* ordered In0.6Al0.4As0.4Sb0.6 [Imm2], neutral Sb-on-In antisite (Sb_In) (site 2 of 3), 30-atom cell, μi = μi(pure element): DFT (PBE) E_form 1.41 eV
* fcc copper(001) surface, 14.3 Å thick film: DFT (r2SCAN) surface energy per unit area 1.76 J m-2 [measured: Cu (Fm-3m): mean surface energy 1.7 J/m² (solid-vapor)]
* LuAlO3 [R3c]: DFT (PBE) cell length a 5.235 angstrom, lattice constant c 13.04 angstrom, mass per unit volume 8.049 g/cc, mean distance to the closest neighbouring atom 1.949 angstrom, Lu–neighbour distance averaged over the 6 closest atoms 2.262 angstrom [measured: LuAlO3 (perovskite, Pnma): density 8.34 g/cm³ (single crystal)]
* CoNiSi4 [R-3m]: DFT (LDA) volume 12.5 Å³/atom